DFT results

compound & space group & theory & remark & result & experiment \\
\hline
AgAuBe68 & P-6 & r2SCAN meta-GGA & - & density 2.63 g/cm3; formation energy with respect to competing phases 26 meV/atom; cohesive energy per atom 3.76 eV/atom; density of states at the Fermi energy 0.08 per eV per atom & - \\
Zr3N4 & C2/m & r2SCAN meta-GGA & - & density 5.75 g/cm3; formation energy with respect to competing phases 14 meV/atom; cohesive energy per atom 6.97 eV/atom & Zr3N4 (phase not stated): density 5.9 g/cm³ \\
La2Rh2Ga & P4/mbm & r2SCAN meta-GGA & - & magnetic moment per atom 0.00 μB/atom & - \\
LaAl3C3 & Pm-3n & r2SCAN meta-GGA & - & mean atomic volume 13.3 Å^3/atom & - \\
NiGe2 & Fm-3m & r2SCAN meta-GGA & - & mean atomic volume 15.3 Å^3/atom & - \\
Al4As3P & P3m1 & HSE06 hybrid DFT & - & computed minimum direct band gap 2.57 eV & - \\
Be3ZnPo2Te2 & Pm & r²SCAN with spin-orbit coupling & - & Rashba parameter at the conduction band minimum (r2SCAN) 0.21 eV Å; uniaxial spin fraction at the CB edge (r2SCAN) 89 %; r²SCAN-calculated overall uniaxial share of spin polarisation at the conduction band edge 89 %; r2SCAN VBM valley splitting 0.000 meV & - \\
SnO doped to 10^19.8 cm⁻³ with sodium and grown at 400 °C in 10^−3 bar of hydrogen with the anion chemical potential a fraction 1 of the way from the anion-poor to the anion-rich limit & - & VASP (PBEsol with hybrid band edges) & hydrogen from H2 or its compound with the anion, whichever gives it the lower chemical potential; in holes, at the solubility limit & log10 of the doping limit in cm⁻³ 18.15 & - \\